{"compound": "W-site Sb in free-standing 2H-WSe2 single layer", "method": "HSE06 hybrid DFT", "remark": "such values missed their lab check", "charge-state transition level (-/2-) referenced to the VBM [eV]": 2.27, "charge-state transition level (-/2-) under the CBM [eV]": -0.19, "defect level ε(-1/-2) with respect to the vacuum level [eV]": -3.21}
{"compound": "zincblende boron arsenide", "system": "S_{As} defect", "method": "G0W0 from r²SCAN + r²SCAN relaxation energies", "remark": "not converged with the cell's size; not checked against measurements", "charge-state transition level (+/0) referenced to the VBM [eV]": 1.80}
{"compound": "wurtzite indium nitride", "space_group": "No. 186", "system": "vanadium-for-In substitution", "method": "r²SCAN with HSE06 band edges + a hydrogenic model with r²SCAN's band mass", "remark": "an unsure finite-size correction; less sure for a partly filled d or f shell; this method missed its lab check", "charge-state transition level (2+/+) referenced to the VBM [eV]": 0.66, "charge-state transition level (2+/+) under the CBM [eV]": 0.02, "charge-state transition level (+/0) referenced to the VBM [eV]": 0.67, "charge-state transition level (+/0) under the CBM [eV]": 0.01}
{"compound": "HfZrO4", "space_group": "Pc", "system": "interstitial O next to interstitial O, an ordered alloy, in its lowest form at each charge", "method": "DD-r²SCAN", "remark": "not checked against measurements", "charge-state transition level (2+/0) referenced to the VBM [eV]": 1.33, "pressure coefficient of the (+2/0) charge transition level with respect to the valence band edge [meV/GPa]": -15, "pressure dependence of the (+2/0) level depth below EC, d(EC − ET)/dP [meV/GPa]": 29}
{"compound": "monoclinic ZrO2", "space_group": "P21/c", "system": "Co on Zr's site, net spin 5 μB at charge 0 and 4 μB at charge -1", "method": "HSE06 hybrid DFT", "charge-state transition level (0/-) referenced to the VBM [eV]": 0.90, "charge-state transition level (0/-) under the CBM [eV]": 4.39}
{"compound": "trigonal yttrium oxyfluoride", "system": "Zr_{Y} defect", "method": "HSE06 hybrid DFT", "remark": "less sure for a partly filled d or f shell; the host's gap may be too narrow; this method missed its lab check", "charge-state transition level (+/0) referenced to the VBM [eV]": 5.57, "charge-state transition level (+/0) under the CBM [eV]": 1.06}
{"compound": "3R-molybdenum disulphide", "space_group": "No. 160", "system": "Co_{Mo} defect", "method": "r²SCAN+rVV10 with HSE06 band edges", "remark": "less sure for a partly filled d or f shell; this method missed its lab check", "charge-state transition level (0/-) referenced to the VBM [eV]": 0.65, "charge-state transition level (0/-) under the CBM [eV]": 0.78, "charge-state transition level (-/2-) referenced to the VBM [eV]": 0.97, "charge-state transition level (-/2-) under the CBM [eV]": 0.46}
{"compound": "Ni_i in amorphous CaMgSi2O6", "system": "averaged over the lowest-energy site in each cell", "method": "PBEsol on r²SCAN geometries", "remark": "not checked against measurements; a learned potential made the glass; charge or spin leaves the guest in some cells; inside a band", "charge-state transition level (3+/2+) referenced to the VBM [eV]": -0.28}
{"compound": "quartz (silica)", "space_group": "No. 154", "system": "Pd_{Si} defect, net magnetization 0 μB (q = -2), 1 μB (q = -3)", "method": "HISS", "remark": "an unsure charge correction; a lower state was found; this method missed its lab check", "charge-state transition level (2-/3-) referenced to the VBM [eV]": 8.57, "charge-state transition level (2-/3-) under the CBM [eV]": 0.41}
{"compound": "c-silicon", "system": "Al_{i} defect, net magnetization 1 μB (q = +2), 0 μB (q = +1)", "method": "DD-r²SCAN", "charge-state transition level (2+/+) referenced to the VBM [eV]": 0.20, "charge-state transition level (2+/+) under the CBM [eV]": 0.94, "experiment": "Si (Fd-3m): defect level above the valence band 0.17 eV (for Al, interstitial Al, double donor, second donor level (+/++))"}
{"compound": "IGZO (InGaZnO4)", "space_group": "No. 10", "system": "Mn_{Ga} defect, ordered cations, spin moment of 2 μB in the +2 charge state and 3 μB in the +1 charge state", "method": "HSE06 hybrid DFT", "charge-state transition level (2+/+) referenced to the VBM [eV]": 0.25, "charge-state transition level (2+/+) under the CBM [eV]": 2.77}
{"compound": "wurtzite BeO", "space_group": "P63mc", "system": "Si on O's site", "method": "DD-RSH-CAM", "remark": "not converged with the cell's size; an unsure finite-size correction; the host's gap may be too wide", "charge-state transition level (6+/4+) referenced to the VBM [eV]": 3.58, "charge-state transition level (6+/4+) under the CBM [eV]": 8.09}
{"compound": "S_i within the layer of freestanding monolayer WS2 (2H phase) under a biaxial compressive strain of 2%", "method": "r²SCAN+rVV10", "remark": "the same atoms are lower as another defect; such values missed their lab check", "charge-state transition level (0/-) referenced to the VBM [eV]": 1.88, "charge-state transition level (0/-) under the CBM [eV]": 0.22, "defect level ε(0/-1) with respect to the vacuum level [eV]": -3.98}
{"compound": "polar orthorhombic hafnia", "space_group": "No. 29", "system": "H_{i}-N_{O} associate, most stable geometry for each charge state", "method": "DD-r²SCAN", "remark": "not checked against measurements", "charge-state transition level (2+/0) referenced to the VBM [eV]": 1.82, "pressure coefficient of the (+2/0) charge transition level with respect to the valence band edge [meV/GPa]": -12, "pressure dependence of the (+2/0) level depth below EC, d(EC − ET)/dP [meV/GPa]": 24}
{"compound": "zircon-type hafnium silicate", "system": "F_{O} defect, most stable geometry for each charge state", "method": "r2SCAN meta-GGA", "remark": "a doubtful state; not checked against measurements", "charge-state transition level (+/-) referenced to the VBM [eV]": 4.66, "pressure coefficient of the (+1/-1) charge transition level with respect to the valence band edge [meV/GPa]": 12, "pressure dependence of the (+1/-1) level depth below EC, d(EC − ET)/dP [meV/GPa]": 13}
{"compound": "Si2N2O", "space_group": "Cmc21", "system": "vacancy of N, net spin 0 μB at charge +1 and 1 μB at charge 0", "method": "r2SCAN meta-GGA", "remark": "the same atoms are lower as another defect; this method missed its lab check", "charge-state transition level (+/0) referenced to the VBM [eV]": 2.33, "charge-state transition level (+/0) under the CBM [eV]": 3.30}
{"compound": "O2_Se in free-standing monolayer 1T-HfSe2", "method": "rev-vdW-DF2", "remark": "the same atoms are lower as another defect; such values missed their lab check", "charge-state transition level (0/2-) referenced to the VBM [eV]": 0.34, "charge-state transition level (0/2-) under the CBM [eV]": 0.22, "defect level ε(0/-2) with respect to the vacuum level [eV]": -5.35}
{"compound": "β-silicon nitride", "system": "O_{N} defect, N site with 3 Si ligands, mean bond length 1.74 Å, net spin moment 1 μB when the charge is -2 and 0 μB when it is -3, metastable geometry at charge -2", "method": "HISS", "remark": "it has rearranged away from the named sites; one charge is never the lowest (negative U); this method missed its lab check", "charge-state transition level (2-/3-) referenced to the VBM [eV]": 4.17, "charge-state transition level (2-/3-) under the CBM [eV]": 2.45}
{"compound": "corundum (aluminum oxide)", "system": "Rh_{Al} defect, net magnetization 0 μB (q = 0), 1 μB (q = -1)", "method": "r2SCAN meta-GGA", "remark": "this method missed its lab check", "charge-state transition level (0/-) referenced to the VBM [eV]": 4.66, "charge-state transition level (0/-) under the CBM [eV]": 2.50}
{"compound": "zinc-blende ZnSe", "space_group": "F-43m", "system": "Al on Zn's site", "method": "r²SCAN with HSE06 band edges + a hydrogenic model with r²SCAN's band mass", "remark": "the host's gap may be too narrow; this method missed its lab check", "charge-state transition level (+/0) referenced to the VBM [eV]": 2.40, "charge-state transition level (+/0) under the CBM [eV]": 0.02, "experiment": "ZnSe (F-43m): defect level below the conduction band 25.6 meV, or 0.0256 eV (for Al, donor), defect level below the conduction band 26.3 meV (for Al, donor)"}
{"compound": "wurtzite gallium nitride", "system": "H_{i}-Ge_{Ga} associate, spin state with total moment 1 μB for defect charge +1 and 0 μB for defect charge 0, metastable form of the defect at charge 0", "method": "HSE06 hybrid DFT", "remark": "one charge is never the lowest (negative U); the pair isn't bound at some charges", "charge-state transition level (+/0) referenced to the VBM [eV]": 2.46, "charge-state transition level (+/0) under the CBM [eV]": 0.75}
{"compound": "freestanding MoSi2N4 monolayer with one inner N atom replaced by Mo", "method": "r²SCAN+rVV10", "remark": "such values missed their lab check", "charge-state transition level (+/0) referenced to the VBM [eV]": 0.03, "charge-state transition level (+/0) under the CBM [eV]": 1.88, "defect level ε(+1/0) with respect to the vacuum level [eV]": -5.44, "charge-state transition level (0/-) referenced to the VBM [eV]": 1.66, "charge-state transition level (0/-) under the CBM [eV]": 0.25, "defect level ε(0/-1) with respect to the vacuum level [eV]": -3.81}
{"compound": "boron nitride (BN)", "space_group": "No. 216", "system": "Sn_{B} defect", "method": "DD-RSH-CAM", "remark": "this method missed its lab check", "charge-state transition level (+/0) referenced to the VBM [eV]": 6.35, "charge-state transition level (+/0) under the CBM [eV]": 0.19}
{"compound": "CaF2", "space_group": "Fm-3m", "system": "interstitial F, in its lowest form at each charge", "method": "HSE06 hybrid DFT", "remark": "not checked against measurements", "charge-state transition level (0/-) referenced to the VBM [eV]": 1.97, "pressure coefficient of the (0/-1) charge transition level with respect to the valence band edge [meV/GPa]": 11, "pressure dependence of the (0/-1) level depth below EC, d(EC − ET)/dP [meV/GPa]": 65}